Simulation summary

Compound, System, Method, "Calculated direct gap Eg,dir [eV]"
Al1 As1, "slab model of the (10-10) surface, t ≈ 14 Å, outermost As atoms replaced with N", HSE, 1.646